Calculated properties

SevenNet-l3i5 (machine-learned potential) gives monoclinic magnesium tin zinc oxide MgSnZn2O4 (C2/m, monoclinic) a lowest zone-center optical phonon frequency (negative if imaginary) of -71.23 cm-1.

MACE-MPA-0+D3(BJ) (machine-learned potential) gives rhombohedral Hf5SiN8 (R-3m, rhombohedral) a lowest zone-center optical phonon frequency (negative if imaginary) of 51.06 cm-1.

MACE-MPA-0 (machine-learned potential) gives rhombohedral ordered Mg0.5Cd0.5Se (R3m, rhombohedral) (lattice parameters set to MgZnSe2 values) a lowest zone-center optical phonon frequency (negative if imaginary) of 19.12 cm-1.

PBEsol gives trigonal tin zinc oxide SnZnO2 (P3m1, trigonal) a lowest zone-center optical phonon frequency (negative if imaginary) of -30.46 cm-1.

PBEsol gives LiNbO3-type lithium metatantalate (biaxial ε∥ = +1.2%, (0001) plane) a lowest zone-center optical phonon frequency (negative if imaginary) of 133.7 cm-1.

PET-OMAD-S (machine-learned potential) predicts that monoclinic W3GeSi5 (Cm, monoclinic) has a lowest zone-center optical phonon frequency (negative if imaginary) of 117.8 cm-1.

LDA predicts that hexagonal MoSSe (P-6m2, hexagonal) (biaxial ε∥ = -0.75%, (0001) plane) has a lowest zone-center optical phonon frequency (negative if imaginary) of 32.87 cm-1.

PET-MAD-S 1.6 (machine-learned potential) predicts that orthorhombic CdZnSeTe (Pmm2, orthorhombic) has a lowest zone-center optical phonon frequency (negative if imaginary) of 50.14 cm-1.

PET-MAD-S 1.6+D3(BJ) (machine-learned potential) gives Ge5SiN8 (F-43m) a lowest zone-center optical phonon frequency (negative if imaginary) of 155.0 cm-1.

PBEsol predicts that zincblende aluminium phosphide (F-43m, cubic) (biaxial ε∥ = -1%, (001) plane) has a lowest zone-center optical phonon frequency (negative if imaginary) of 440.1 cm-1, an average high-frequency dielectric constant of 8.294, a direction-averaged n(0) of 2.880 and an extraordinary minus ordinary refractive index of 0.017. Measurements on unstrained AlP (F-43m) find an electronic permittivity of 7.56 and a refractive index of 3.03 (near the band gap wavelength).

PBE predicts that Ca2BiNbO6 (Amm2) has a lowest zone-center optical phonon frequency (negative if imaginary) of 64.02 cm-1.

MACE-MPA-0 (machine-learned potential) predicts that hexagonal vanadium niobium carbide VNbC2 (P-6m2, hexagonal) has a lowest zone-center optical phonon frequency (negative if imaginary) of 105.6 cm-1.